DFT results

crystal; theory; remark; distance to the closest Al atom at the foot of the step [Å]; magnitude of the Hirshfeld spin moment at the step's foot [μB]
isolated Nb adatom at the B-type step (triangular microfacet) on Al(111); r2SCAN+rVV10; "the adatom is metastable, as it's lower once it enters or rearranges the surface; the adatom is partly embedded, or the surface buckles under it"; 2.59; 0.00